Crystal & Symmetry & System & Theory & Remark & Result \\
\hline
α-quartz SiO2 & P3221, no. 154 & Ga-on-Si substitution complexed with an As-on-Si substitution (GaSi–AsSi), charge 0, atom: O with 1 As at 1.65 Å and 1 Ga at 1.89 Å, 1.6 Å from the defect & PBEsol ΔSCF on r2SCAN geometries & such values missed their lab check & core-level O 1s binding-energy shift (relative to the perfect crystal) 0.08 eV \\
isolated system of one neutral rubidium atom and one neutral barium atom & - & lowest electronic state found, relative to the separate atoms & scalar-relativistic PBE0 & not checked against measurements & interaction energy (3.75 Å apart) 0.103 eV; interaction energy (4 Å apart) -0.081 eV \\
the gas-phase dissociative electron attachment e⁻ + ZnMe(SMe) → Zn(SMe)⁻ + CH3 & - & - & ωB97M-V//ωB97X-D3(BJ) & not checked against measurements & thermochemical threshold energy at 0 K 1.45 eV \\
Ta2AlC MAX phase & P63/mmc & - & r2SCAN + Boltzmann transport with electron-phonon scattering & this method missed its lab check & phonon-limited resistivity at 295 K (along a) 9.72 μΩ cm; phonon-limited resistivity at 295 K (along c) 51.7 μΩ cm; phonon-limited resistivity at 295 K (from the conductivity's mean over directions) 13.3 μΩ cm; electron mean free path at 295 K, as ρλ over the phonon-limited resistivity 10.0 nm \\
Si(100)-(2×1), with one H on each dimer atom & - & Si atom (in Cl3Si; bonded to 3 Cl, and to Si of the surface) of the adsorbed product of the step Si-H* + SiCl4 → Si-SiCl3* + HCl, coverage 0.85 per nm² & r2SCAN+rVV10 & the product may have lower forms & bond length Si-Cl 2.05 Å; bond length Si-Si (to the surface) 2.32 Å; height above the adsorbate-free surface's top heavy atom 2.2 Å \\
aqueous conversion of [TiO(C2H2O4)(H2O)4]²⁺ (distorted octahedral, singlet, ligand bound by 1 carboxyl O, protonated at carboxyl O ×2) to [Ti(C2HO4)(OH)(H2O)3]²⁺ (octahedral, singlet, ligand bound by 2 carboxyl O, protonated at carboxyl O) & - & balanced by liquid water; ligand, in any protonation state: oxalate & r2SCAN-D4/SMD//B3LYP-D4 with no outer waters & not checked against measurements & standard Gibbs energy change at 25 °C -1.9 kJ/mol \\
Al & Fm-3m, no. 225 & phosphorus atoms randomly occupying aluminum lattice sites, 2.9 per 100 lattice sites & PBEsol & - & density 2.79 g/cm³; volume change from the perfect crystal with as many sites (uncertain by 0.5 points or more) -0.4 % \\
gas-phase reaction As(OiPr)3 → As(OH)(OiPr)2 + propene & - & - & CCSD(T)//PBE0-D3(BJ) & not checked against measurements & activation enthalpy at 298 K (one step) 246.8 kJ/mol \\
BN & F-43m, no. 216 & interstitial Ni (Ni_i), charge +2, 2 unpaired electrons, no free-carrier scattering, 1e20 defects/cm³ & r2SCAN + T-matrix and Boltzmann transport & this method missed its lab check on dopants that give free carriers; the defect's scattering is probably a little low; leaves out scattering by the defect's spin or reorientation; rough, as a distortion around the defect is nearly unstable & lattice thermal conductivity at 300 K (free paths limited by boundaries to 20 nm) 48.4 W/(m K); lattice thermal conductivity at 300 K (free paths limited by boundaries to 100 nm) 97.4 W/(m K); lattice thermal conductivity at 300 K (free paths limited by boundaries to 1000 nm) 146 W/(m K) \\
TiN(100), N/Ti-terminated: CCHCHC* → 2 CHC* & - & - & RPBE//rev-vdW-DF2 & not checked against measurements & reaction energy (each species adsorbed separately) 0.30 eV \\
the reaction AlH3* → AlH2* + H* on Al-terminated Al3Ta(110) & - & - & r2SCAN+rVV10//rev-vdW-DF2 & this method puts whole depositions too far uphill & reaction energy (each species adsorbed separately) 0.76 eV \\
CoSi & P213, no. 198 & unsupported (100) film with a thickness of 1.1 nm, made, 20 atomic layers, both faces Co/Si-terminated and cut 0.87 Å above the next Co/Si layer, with 5.2 O atoms/nm² adsorbed in an ordered layer on the top face, 300 K, current along the more conductive in-plane <100> axis & r2SCAN & not checked against measurements; magnetic here, unlike the bulk, perhaps spuriously & ballistic conductance per width (Fermi level shifted by -0.2 eV) 3.13 G₀/nm; ballistic conductance per width (Fermi level shifted by -0.1 eV) 3.21 G₀/nm; ballistic conductance per width (Fermi level shifted by +0.1 eV) 2.83 G₀/nm; ballistic conductance per width (Fermi level shifted by +0.2 eV) 2.21 G₀/nm \\
hydroxylated wurtzite ZnO(0001), with 5.6 bridging OH per nm² & - & N atom (in C6H6N; bonded to H and C, and to Zn of the surface) of the adsorbed product of the step OH* + aniline → NHPh* + H2O, coverage 0.92 per nm² & HSE06 ΔSCF on r2SCAN+rVV10 geometries & not checked against measurements; the slab has an unscreened polarization field; the product may have lower forms & core-level N 1s binding-energy shift (relative to N bonded to 2 H and C in gaseous aniline) -4.45 eV \\
cyclic CH(CH2CH3)CH2CH2CH2CH2 adsorbed on the Rh(211) surface & - & - & r2SCAN+rVV10//rev-vdW-DF2 & the same calculation in rev-vdW-DF2 missed its lab check on binding energies; the slab's lower magnetic state isn't used & harmonic free energy of adsorption at 10 Pa (200 °C) -0.02 eV; harmonic free energy of adsorption at 10 Pa (300 °C) 0.24 eV; harmonic free energy of adsorption at 10 Pa (400 °C) 0.50 eV \\
single O atom inserted into amorphous Ti37Al27C36 & - & mean over cells, at the highest saddle of the easiest endless path & r2SCAN & a learned potential made the glass & distance from O to the nearest host atom 1.77 Å; coordination number of O 3.3 \\
bismuth interstitial in hydrogenated SiCN glass, 39 at.% hydrogen & - & mean over cells' lowest sites & HSE06 on r2SCAN geometries & not checked against measurements; the glass is a bond-switching model & transition level above valence band (+3/+2) 0.11 eV; transition level above valence band (+2/+1) 0.65 eV; transition level above valence band (+1/0) 1.55 eV; transition level above valence band (0/-1) 2.84 eV \\
HfSiO4 glass & - & reaction Hf-O + H2 → Hf-H + H-O of one molecule with one Hf-O bond, at one 1.94 Å bond picked for a low transition state and for a low product, with the attacked Hf bonded to 7 O, and the leaving O to 2 Hf at an angle of 122° to the bond & transition-state theory on r2SCAN+rVV10 & not checked against measurements; a learned potential made the glass; other bonds change too; the search is unsure in glasses with a metal; the attacked bond doesn't fully break; no tunnelling or back reaction & log10 of the rate constant in s⁻¹ (once the molecule is beside the bond, 400 °C) 8.1; log10 of the rate per bond in s⁻¹ (in equilibrium with the gas at 1 bar, 400 °C) -1.6; log10 of the rate constant in s⁻¹ (once the molecule is beside the bond, 900 °C) 9.9; log10 of the rate per bond in s⁻¹ (in equilibrium with the gas at 1 bar, 900 °C) 1.8 \\
ligand-transfer intermediate in the gas-phase reaction MoOCl3 + AlH(CH3)2 → MoH(O)Cl2 + Al(CH3)2Cl & - & doublet, with both the old and the new bonds & ωB97M-V//ωB97X-D3(BJ) & not checked against measurements & enthalpy at 298 K relative to the separated reactants -161.9 kJ/mol \\
cubic In2O3 & - & Co-on-In substitution (CoIn), S6-symmetric In site, neutral, 1e20 defects/cm³ & r2SCAN + T-matrix and Boltzmann transport & this method missed its lab check & lattice thermal conductivity at 200 K 21.4 W/(m K); lattice thermal conductivity at 400 K 9.31 W/(m K); lattice thermal conductivity at 600 K 6.20 W/(m K) \\
gas-phase reaction AsH2(NHMe) → AsH2 + NHMe & - & - & ωB97M-V//PBE0-D3(BJ) & not checked against measurements & bond dissociation enthalpy at 298 K 245.5 kJ/mol; Gibbs energy of reaction at 298 K and 1 bar 196 kJ/mol; Gibbs energy of reaction at 500 K and 1 bar 162 kJ/mol; Gibbs energy of reaction at 700 K and 1 bar 129 kJ/mol \\
β-Si3N4(0001) with 6.0 NH2 and 6.0 NH per nm² & - & reaction N-Zr(NMe2)3* + NH3 → N-Zr(NH2)(NMe2)2* + HNMe2 (co-reactant's ligand exchange; following N-H* + Zr(NMe2)4 → N-Zr(NMe2)3* + HNMe2; the grafted Zr is bonded to one NH and one NH2 of the surface), 1.50 nm² cell & r2SCAN+rVV10 & - & zero-point correction to the adsorption energy before reaction 0.10 eV; zero-point correction to the reaction energy (from the separated reactants to the separated products) 0.08 eV \\
cubic Y2O3 & - & Y vacancy (VY), charge -2, spin 1/2, on the Y site with 6 O at a mean 2.28 Å, about C1 symmetry, nucleus: Y with 6 O at 2.23 to 2.32 Å, 2.3 Å from the atom with the most spin & HSE06 & this charge is never the stable one; the isotropic part lacks core polarization & isotropic ⁸⁹Y hyperfine coupling a 6.52 MHz; axial ⁸⁹Y hyperfine coupling b (A∥ = a + 2b) -0.43 MHz \\
amorphous Al2O3 with 7.2 OH per nm² & - & reaction GeH4 → GeH3* + H* (with the H going to the surface's O), 1.11 nm² cell, gas at 10 Pa & transition-state theory on optB88-vdW//r2SCAN+rVV10 & r2SCAN+rVV10 missed its lab check on sticking probabilities; includes a surface proton's move; one patch of a glass that a learned potential made; the slab has a lower form; with estimated vibrations & log10 of the rate constant of the reaction from the adsorbed state in s⁻¹ (250 °C) -1.4 \\
cristobalite-like GeSe2 & I-42d, no. 122 & Ta-on-Ge substitution (TaGe) & r2SCAN+rVV10 & - & distance from the Ta atom to its nearest neighbour, Se (charge -2) 2.44 Å; displacement of the Ta atom from the lattice site (charge -2) 0.42 Å \\